Simulation summary

cubic VNi7 (space group #225)
functional: r2SCAN
remark: doubtful
unit-cell parameter a: 7.000 Å
crystallographic density Dx: 8.943 g/cm³
mean nearest-neighbour (NN) spacing: 2.475 Å

tetragonal Hf2MnFeIr2Al2 (space group #115)
functional: rVV10
net spin moment: 0.12 Bohr magnetons per atom

orthorhombic Fe4Si3Ge3 (space group #21)
functional: PET-OMat-S+D3(BJ) (machine-learned potential)
V/N: 12.5 Å³/atom

hexagonal V2CrB6 (space group #191)
functional: PBEsol
E_f: -0.66 eV/atom

monoclinic iron monosilicide (space group #14), uniaxially strained by +1.6% along [100]
functional: r2SCAN+rVV10
density of states within about 0.2 eV of the Fermi energy: 0.520 states/eV per atom
spin polarisation near the Fermi level: -82.40 %
highest spin moment of any atom: 1.122 μB

cubic CrMn2Co (space group #225), +2.4% biaxial strain in (110), no Poisson relaxation
functional: PBEsol
remark: doubtful
calculated energy band gap: 0.00 eV

RuPtNi3Al5 (space group P4mm)
functional: LDA
density of states within about 0.2 eV of the Fermi energy: 0.403 states/eV per atom

cubic Cs2KAsF6 (space group #225)
functional: PBEsol+D3(BJ)
V/N: 18.8 Å³/atom

cubic Cs3SF (space group #221)
functional: evGW@r2SCAN
calculated energy band gap: 4.51 eV

trigonal Fe3Co4Pt3 (space group #156)
functional: HSE06
remark: doubtful: it includes the strain energy of another functional's geometry
E_f: -0.18 eV/atom

tetragonal Cu2SiSe4 (space group #121), +2.4% (110) biaxial strain
functional: r2SCAN
calculated energy band gap: 0.00 eV

hexagonal K2AgAuTe2 (space group #187)
functional: PBEsol
calculated energy band gap: 0.00 eV

TaS2 (space group P42/mnm)
functional: r2SCAN
E_f: -1.07 eV/atom
measured: TaS2 (hexagonal): formation enthalpy = -354 kJ/mol, or -1.223 eV/atom (298 K)

CH4As2O (space group P-421m), at 3 GPa
functional: HISS
calculated minimum direct band gap: 1.772 eV
directionally averaged hole effective mass (harmonic mean): 1.125 m₀

monoclinic Rb2LaLuTe4 (space group #10)
functional: SevenNet-0 (machine-learned potential)
bulk elastic modulus: 22 GPa

triclinic In2AlGa3Se6 (space group #1), P1-ordered
functional: rev-vdW-DF2
E_f: -0.54 eV/atom